We ran ωB97M-V/SMD//B3LYP-D4 with no outer waters on aqueous [Co(HSO4)(H2O)5]⁺ (octahedral, quartet, ligand bound by 1 sulfuryl O, protonated at sulfuryl O; ligand, in any protonation state: sulfate) and found that its Wiberg bond order from Co to the ligand's sulfuryl O is 0.17, its minimum cobalt–water Wiberg bond index is 0.14 and its max Wiberg BO for Co–aqua bonds is 0.17.